trigonal O1 Ti6 [No. 163]
functional: rev-vdW-DF2
shortest O-Ti distance: 2.083 Å
shortest Ti-Ti distance: 2.809 Å

TiN [Fm-3m], interstitial O, most stable site, O next to 4 Ti and 4 N
functional: r2SCAN
shortest O-Ti distance: 1.90 Å
shortest O-N distance: 2.15 Å
distance of O from the nearest ideal N site: 1.83 Å